Calculated properties

formula; symmetry; theory; result
PbTe; P63/mmc; r2SCAN+rVV10; "Bader volume averaged over Pb sites 27.7 Å^3; Bader volume averaged over Te sites 41.6 Å^3"
Pd2Y2Zn3; C2/m, #12; r2SCAN meta-GGA; "Bader volume averaged over Y sites 16.0 Å^3; Bader volume averaged over Pd sites 23.3 Å^3; Bader volume averaged over Zn sites 17.5 Å^3"
C40H18F10O8; P-1; r2SCAN+rVV10; "Bader volume averaged over C sites 9.5 Å^3; Bader volume averaged over H sites 6.0 Å^3; Bader volume averaged over O sites 16.5 Å^3; Bader volume averaged over F sites 14.9 Å^3"
KNi3AlSi3O10(OH)2; P1; r2SCAN+U; "Bader volume averaged over K sites 21.2 Å^3; Bader volume averaged over Ni sites 8.6 Å^3; Bader volume averaged over Al sites 3.5 Å^3; Bader volume averaged over H sites 3.1 Å^3; Bader volume averaged over Si sites 2.8 Å^3; Bader volume averaged over O sites 15.3 Å^3"
BaRh2P2; C2/c; r2SCAN meta-GGA; "Bader volume averaged over Ba sites 25.5 Å^3; Bader volume averaged over Rh sites 19.0 Å^3; Bader volume averaged over P sites 18.0 Å^3"
Sc2Mg2Ir4B; I4/mmm; r2SCAN meta-GGA; "Bader volume averaged over Sc sites 10.0 Å^3; Bader volume averaged over Mg sites 5.1 Å^3; Bader volume averaged over Ir sites 24.6 Å^3; Bader volume averaged over B sites 7.8 Å^3"
Ga2Pt9Zn; P4/mmm, #123; r2SCAN meta-GGA; "Bader volume averaged over Pt sites 16.5 Å^3; Bader volume averaged over Zn sites 9.7 Å^3; Bader volume averaged over Ga sites 10.2 Å^3"
Ga3Mg3Pd2Ru; P-62m, #189; r2SCAN meta-GGA; "Bader volume averaged over Mg sites 5.8 Å^3; Bader volume averaged over Ru sites 22.1 Å^3; Bader volume averaged over Pd sites 25.8 Å^3; Bader volume averaged over Ga sites 17.8 Å^3"